Simulation summary

formula	symmetry	system	method	remark	result
a-InGaZnO4	-	Ga atom (bonded to 4 O; 3.93 Å from the defect) at an O vacancy holding one H (charge -1; as H on metal; the missing O was bonded to 2 Ga and 2 Zn; nearest metals Zn at 2.0 Å, Ga at 2.0 Å, Zn at 2.0 Å, Ga at 2.4 Å and Zn at 3.3 Å)	r2SCAN	such values missed their lab check; a learned potential made the glass; metals trap two of the electrons, and in HSE06 such forms are almost never as stable as charge +1; the sign means little, as η is near 1	quadrupole coupling C_Q of ⁷¹Ga 13.7 MHz; field-gradient asymmetry η 0.90
platinum (Pt)	Fm-3m	C_i center, most stable site, C next to 4 Pt, C taken from CH4 with release of H2	r2SCAN	this method missed its lab check on heats of solution; run without spin, though r2SCAN would give the crystal moments	solution energy (without zero-point energy) 2.95 eV; solution energy (with zero-point energy) 2.41 eV
the reaction CCHCHCHCCHC* → CHCCHCHCHC* + C* on Rh(211)	-	-	r²SCAN+rVV10//rev-vdW-DF2	not checked against measurements; the slab's lower magnetic state isn't used	reaction energy (each species adsorbed separately) -0.63 eV
Si(100)-(2×1), with one H on each dimer atom	-	band of the Ru-C stretch of CH bonded to two C and Ru (mixed with the motion of the slab's own bonds; Ru-Si stretch of Si bonded to Ru and four Si; the lower in wavenumber of 2 such; one mode per cell) at the reacting site after the step Si-H* + RuCp2 → Si-Ru(C5H5)* + CpH, 1.2 nm² cell	r²SCAN+rVV10	not checked against measurements; this method's intensities are noisy on Si and Ge, and weak ones by twofold or more; the product may have lower forms; less sure, as it couples to atoms that were held	infrared intensity (per cell, field normal to the surface) 1.2 km/mol
bare TiN(100)	-	inhibitor layer of benzotriazole (bound by benzotriazole → C6H4N3* + ½ H2), 1.78 nm² cell, 0.6 molecules per nm²	r²SCAN+rVV10	its electronic state is in doubt	mean length of the N-Ti bonds to the surface 2.21 Å; mean Bader charge of a molecule's largest adsorbed fragment -0.80 e; change in the cell's dipole moment from the uninhibited surface (positive if its positive end points outward) -0.46 e Å
ZrO2	Pca21	interstitial Au	r²SCAN with HSE06 band edges	a lower state may be missing; the carriers may be the host's own; the guest may have taken a host atom's site; such peaks were too low in GaN	emission peak if radiative (hole capture at charge -1) 1.49 eV
silicon dioxide (SiO2)	P3121	α-quartz structure, in biaxial tension in (0001), equal strains in the plane, free along its normal	r2SCAN	past the first instability in r2SCAN	lowest phonon frequency (over a small supercell's wavevectors without the translations, negative if imaginary, at 34% biaxial strain) -1.77 THz; lowest phonon frequency (over a small supercell's wavevectors without the translations, negative if imaginary, at 36% biaxial strain) -7.41 THz; lowest phonon frequency (over a small supercell's wavevectors without the translations, negative if imaginary, at 38% biaxial strain) -10.15 THz
amorphous indium gallium zinc oxide with an atomic ratio of In:Ga:Zn = 4:2:3	-	In atom (bonded to 6 O; 2.89 Å from the defect) at interstitial H (charge +1; as a hydroxyl; nearest metals Zn at 2.5 Å, Zn at 2.7 Å, Zn at 2.8 Å, In at 2.9 Å and Ga at 3.6 Å)	r2SCAN	not checked against measurements; a learned potential made the glass; without the cell's charged background, about 0.2 eV higher per unit of positive charge; with the core hole its sign may differ	initial-state In 1s binding-energy shift (relative to its element's mean in the defect-free film) 0.58 eV; initial-state In 1s binding-energy shift (relative to the same atom without the defect) 0.21 eV
the gas-phase addition WOF4 + HCl → W(OH)ClF4	-	-	CCSD(T)//ωB97X-D3(BJ)	not checked against measurements; its basis overbinds saddles with such heavy atoms, so the barrier is probably too low	activation enthalpy at 298 K (from separated reactants, singlet path) 91.6 kJ/mol
C in place of one Si atom 6.1 Å below the Si-terminated CoSi2(111) surface	-	-	RPBE on rescaled rev-vdW-DF2 geometries	the same calculation in rev-vdW-DF2 missed its lab check on pure metals; the thin clean slab is slightly more stable with its upper planes slid; a whole plane shifted sideways, so it may depend on the slab's size	substitution energy (C taken from gaseous CH4 minus 2 H2, Si returned to solid Si) 4.44 eV
clean Ru(0001)	-	HfI4 adsorbed on a full inhibitor layer of ethanol (bound by EtOH → C2H5O* + ½ H2; 5.7 per nm²), less one molecule per cell,, 1.57 nm² cell	r²SCAN+rVV10	it binds more strongly between the inhibitors	shortest distance from the molecule's Hf to an inhibitor's H 3.17 Å; height of the precursor's Hf above the undisturbed layer's top heavy atom 3.3 Å; net Bader charge of the adsorbed molecule -0.01 e
I2(a) → 2 I(a) on PtSi(011) (Si termination, b < a < c)	-	-	harmonic transition-state theory on rev-vdW-DF2	this method missed its lab check on barriers; no saddle, as the path falls straight to the products; a reactant or product has no intact minimum	log10 of the backward rate constant in s⁻¹ (300 °C, per site at unit coverages) 5.6
(0001)-oriented α-Al2O3 with a hydroxylated surface, 15.3 bridge-bonded OH per nm²	-	reaction O-H* + Si2Cl6 → O-Si(SiCl3)Cl2* + HCl (first ligand exchange; SiCl3 = trichlorosilyl), 1.37 nm² cell	r²SCAN+rVV10	this method missed its lab check on barriers	transition-state energy (relative to the separated reactants) 0.17 eV
wurtzite gallium(III) nitride	P63mc	As_N center, charge +1, spin 1/2, about C1 symmetry, nucleus: Ga with 3 N at 1.92 to 1.93 Å and 1 As at 2.29 Å, 2.29 Å from the atom with the most spin	r²SCAN on HSE06 geometries	-	quadrupole coupling eQVzz/h of ⁶⁹Ga 15.9 MHz; net spin on the atom (in its Voronoi cell) -0.002 electrons
hydrogen interstitial defect in amorphous In-Ga-Zn oxide of metal composition In:Ga:Zn = 2:2:1	-	168-atom sample no. 6	r2SCAN	a learned potential made the glass; the activation energy is too high, to judge by measurements; corrected for the glass's own relaxation	long-range migration barrier from the deepest site (charge +1) 1.27 eV
gaseous MoCl5(NMe3)	-	name: pentachloro(trimethylamine)molybdenum	ωB97M-V without VV10//ωB97X-D3(BJ)	not checked against measurements	mean static electronic polarizability 25.5 Å³
osmium (Os)	P63/mmc	H trapped at a vacancy, H next to 3 Os	r²SCAN+rVV10 on rescaled r²SCAN geometries	-	binding energy of interstitial H to the vacancy (positive if they attract, without zero-point energy) 0.97 eV; binding energy of interstitial H to the vacancy (positive if they attract, with zero-point energy from r2SCAN) 0.96 eV
reaction TiH(N(CH3)2)2Cl* → Ti(N(CH3)2)2Cl* + H* on Al-terminated Al3Ti(110)	-	-	harmonic transition-state theory on r²SCAN+rVV10//rev-vdW-DF2	the same calculation in rev-vdW-DF2 missed its lab check on barriers; may include the slab's own magnetism	log10 of the forward rate constant in s⁻¹ (200 °C) 6.3; log10 of the forward rate constant in s⁻¹ (300 °C) 7.7; log10 of the forward rate constant in s⁻¹ (400 °C) 8.6; log10 of the backward rate constant in s⁻¹ (300 °C, per site at unit coverages) 8.8
aqueous [Sn(C2O4)(H2O)2]	-	distorted seesaw, singlet, ligand bound by 2 carboxyl O; ligand, in any protonation state: oxalate	ωB97M-V/SMD//B3LYP-D4 with no outer waters	-	lowest Wiberg bond order from Sn to the ligand's carboxyl O 0.42; highest Wiberg bond order from Sn to the ligand's carboxyl O 0.43; Wiberg bond order from Sn to water 0.24
Ni(EtCp)2 adsorbed on Al/Ni-terminated NiAl(110)	-	-	r²SCAN+rVV10//rev-vdW-DF2	the same calculation in rev-vdW-DF2 missed its lab check on binding energies	harmonic free energy of adsorption at 10 Pa (200 °C) 0.46 eV; harmonic free energy of adsorption at 10 Pa (300 °C) 0.76 eV; harmonic free energy of adsorption at 10 Pa (400 °C) 1.06 eV
reaction InHI2(g) + e⁻ → InHI⁻(g) + I(g)	-	-	CCSD(T)//ωB97X-D3(BJ)	not checked against measurements	thermochemical threshold energy at 0 K 0.41 eV
amorphous indium gallium zinc oxide with an atomic ratio of In:Ga:Zn = 1:1:2	-	O atom (bonded to 2 In, 1 Ga and 1 Zn; 2.68 Å from the defect) at interstitial H (charge +1; as a hydroxyl; nearest metals Ga at 2.3 Å, Zn at 2.4 Å, Zn at 2.5 Å, Zn at 2.6 Å and In at 3.1 Å)	HSE06 on r²SCAN geometries	such values missed their lab check; a learned potential made the glass	quadrupole coupling C_Q of ¹⁷O 1.75 MHz
amorphous In-Ga-Zn oxide (In:Ga:Zn = 1:1:4)	-	Ga atom (bonded to 4 O; 3.14 Å from the defect) at an O vacancy holding two H (charge +2; as one H on metal and a hydroxyl; the missing O was bonded to 1 In and 3 Zn; nearest metals Zn at 1.9 Å, Zn at 2.0 Å, Zn at 2.4 Å, In at 2.6 Å and Ga at 3.1 Å)	LAK on r²SCAN geometries	such values missed their lab check; a learned potential made the glass	quadrupole coupling C_Q of ⁷¹Ga 10.3 MHz
free-standing (111) slab of polar orthorhombic (Pca21) HfO2 with 5 cation layers	-	polar axis c, with 1 × (NH2⁻ added on the positive face and H⁺ added on the negative face) per 45 Å² cell	r²SCAN+rVV10	not checked against measurements	mean bond length of NH2 bound to 2 cations (at the polarization's positive face) 2.31 Å; mean Bader charge of NH2 bound to 2 cations (at the polarization's positive face) -0.61 e; mean bond length of O bound to 2 cations (at the polarization's positive face) 2.01 Å; mean Bader charge of O bound to 2 cations (at the polarization's positive face) -1.28 e; mean bond length of O bound to 3 cations (at the polarization's positive face) 2.17 Å; mean Bader charge of O bound to 3 cations (at the polarization's positive face) -1.33 e
wurtzite aluminum nitride	P63mc	Si_N center, charge +1, spin 1, about Cs symmetry, nucleus: Al with 3 N at 1.84 to 1.87 Å and 1 Si at 2.31 Å, 2.31 Å from the atom with the most spin, mean of 2 alike	PBEsol on HSE06 geometries	-	quadrupole coupling eQVzz/h of ²⁷Al 8.29 MHz; net spin on the atom (in its Voronoi cell) 0.117 electrons
Sn-doped 3C-SiC (F-43m, 4.5×10²⁰ cm⁻³, 0.926% of Si sites substituted)	-	periodic array of neutral dopants, at the undoped r2SCAN lattice, no spin-orbit coupling	TASK on r²SCAN geometries	not checked against measurements	shift of the valence band edge on doping (aligned at the host's cores) 0.005 eV; spectral weight kept by the valence band edge 98 %; share of the valence band edge on Sn 0.9 %; shift of the conduction band edge on doping (aligned at the host's cores) 0.006 eV; spectral weight kept by the conduction band edge 99 %; share of the conduction band edge on Sn 1.3 %
thermal ALD of RuSi on Ru/Si-terminated CsCl-type RuSi(110) from Ru(acac)3, then SiCl4, then H2	-	doses: 10 Pa for 2 s then 100 Pa for 10 s then 100 Pa for 10 s, with 5 s purges, acac: acetylacetonate	a mean-field microkinetic model on optB88-vdW//rev-vdW-DF2 (worse than guessing on published processes)	this model missed its lab check; the model has no sink for the precursor's carbon, so any that stays limits growth; some by-products' volatility is assumed; saturation is unsure, as dense layers rebuild the surface; no growth of RuSi, with solid SiO2 favoured; that may be false, as this functional puts deposition too far uphill	net Ru growth per cycle (300 °C) 0.0095 atoms/nm²; net Si growth per cycle (300 °C) 0.014 atoms/nm²; net Ru growth per cycle (400 °C) 0.10 atoms/nm²; net Si growth per cycle (400 °C) 0.12 atoms/nm²
gaseous MoCp(NO)	-	name: (cyclopentadienyl)(nitrosyl)molybdenum	PBE0-D3(BJ)//ωB97X-D3(BJ)	a ground state's spin is unsure	electronic energy of the singlet relative to the triplet 0.18 eV; electronic energy of the quintet relative to the triplet 0.36 eV
bulk HfF4 crystal	C2/c	etch reaction HfF4(s) + 2 CO(g) → HfF4(CO)2(g)	ωB97M-V//r²SCAN+rVV10	only r2SCAN+rVV10 has a lab check's verdict	overall reaction energy per atom removed 2.21 eV
the gas-phase ligand exchange Ir(acac)(CO)2 + BH3 → IrH(CO)2 + BH2OC(CH3)(CHC(CH3)(O))	-	acac: acetylacetonate	ωB97X-D3(BJ)	-	reaction entropy at 298 K and 1 bar 41.5 J/(mol K); zero-point contribution to the reaction enthalpy 9.0 kJ/mol
InN(10-10) surface without adsorbates	-	reaction Mg (adatom) + In (top layer) → Mg (top layer) + In (adatom) (incorporation of an adatom), 1.61 nm² cell	r²SCAN+rVV10	not checked against measurements	incorporation energy (negative if favourable) -1.18 eV
elementary step AlHF* → AlF* + H* on the Al-terminated (110) surface of γ-TiAl	-	-	RPBE//rev-vdW-DF2	this method puts whole depositions too far uphill	reaction energy (each species adsorbed separately) -0.37 eV